Task: estimate the PBE+D3(BJ) result for Se substituting for Cl in H6AlO4Cl [C2/c] (1 in 4) (remark: doubtful: it includes the strain energy of another functional's geometry).
Answer: substitution energy 3.3 eV